Simulation summary

r2SCAN+rVV10 gives BeZn$_{3}$At$_{8}$ (C2) (remark: doubtful: it includes the strain energy of another functional's geometry) a BeAt$_{2}$–ZnAt$_{2}$ mixing energy (Ibam endmembers as reference) of 4.035 meV atom⁻¹.
r²SCAN gives Fe$_{2}$PtPd (P4/mmm) (+2.4% biaxial (001) strain at constant perpendicular cell length) (remark: without LO-TO splitting) a highest Γ-point phonon frequency of 222 cm⁻¹.